Simulation summary

## LiNbO3-type lithium metatantalate, point defect As<sub>Li</sub>, 1 in 8
PBEsol results
energy of substitution: 5.86 eV

## Ba2 Co1 O6 Ta1 in #225, point defect W_Ta, 1 of 4 replaced
AM05 results
remark: doubtful: it includes the strain energy of another functional's geometry
energy of substitution: 2.30 eV

## HfZrMoZn in P4mm, tetragonal, point defect Nb<sub>Zr</sub>, 1 in 8
HSE06 results
remark: doubtful: it includes the strain energy of another functional's geometry
energy of substitution: 0.12 eV

## LaSc<sub>3</sub>Zn<sub>4</sub> in P4/mmm, tetragonal, point defect Mg<sub>Sc</sub> (site 2 of 3), 1 in 12
HSE06 results
remark: doubtful: it includes the strain energy of another functional's geometry
energy of substitution: 0.21 eV

## NbB<sub>2</sub> (niobium diboride) in P-3m1, trigonal, vanadium on the Nb site, 1 in 18
GAM results
energy of substitution: 0.51 eV

## CuInSiSe<sub>4</sub> in I-4, tetragonal, point defect Ga<sub>Si</sub>, 1 in 5
LDA results
remark: doubtful: it includes the strain energy of another functional's geometry
energy of substitution: 0.31 eV

## PtNi<sub>2</sub>CuAl<sub>4</sub> in P4mm, tetragonal, point defect Cd<sub>Al</sub> (next to 6 Al and 8 Ni), 1 in 16
r²SCAN+SOC results
energy of substitution: 1.59 eV

## Hf3ZnGa3 in C2/m, Cd substituting for Ga (next to 1 Ga, 5 Hf and 3 Zn), 1 in 18
LDA results
remark: doubtful: it includes the strain energy of another functional's geometry
energy of substitution: 1.26 eV

## HgZnSeTe in P-4m2, Ga substituting for Zn (next to 4 Se), 1 in 8
HSE06 results
remark: doubtful: it includes the strain energy of another functional's geometry
energy of substitution: 1.19 eV

## HgZnSe<sub>2</sub> in P3m1, trigonal, point defect Ga<sub>Zn</sub> (site 4 of 4), 1 in 12
HSE06 results
remark: doubtful: it includes the strain energy of another functional's geometry
energy of substitution: 1.31 eV

## CuZnBi, point defect Ge<sub>Bi</sub> in a sheet, 1 in 8
PBEsol results
energy of substitution: 0.51 eV

## Zr5Si4 in P63/mcm, In substituting for Si (13-fold site), 1 in 16
HSE06 results
energy of substitution: 1.38 eV